Computed values

Formula & Symmetry & Functional & Remark & ΔE_f [eV/atom] \\
\hline
KIrSe2 & P-3m1 & RPA@r2SCAN & - & -0.75 \\
CsRbCu₆Se₄ & Cm & GGA-PBEsol & - & -0.43 \\
NaScW₂O₈ & P3̄m1 & LDA & - & -2.68 \\
CdScRhPt & F4̄3m & PET-MAD-S 1.6 (machine-learned potential) & - & -0.83 \\
Cs₂RbIrO₆ & Fm3̄m & GGA-PBEsol & - & -1.08 \\
Bi₅SbS₄Te₅ & P3m1 & PET-OMat-S+D3(BJ) (machine-learned potential) & - & -0.29 \\
CaTiGe2O7 & C2 & HSE & - & -2.48 \\
Cd₂SiGeP₃As & P1 & GGA-PBEsol & - & -0.13 \\
Ag₄Cl₂IBr & Aem2 & r²SCAN & - & -0.52 \\
PbCdSn2Te4 & P2/m & GGA-PBEsol & - & -0.29 \\
TaTi₂C & Cmmm & WC & doubtful: it includes the strain energy of another functional's geometry & -0.44 \\
Zn₃Pb₄S₃Se₄ & R3m & r²SCAN & doubtful: it includes the strain energy of another functional's geometry & -0.57 \\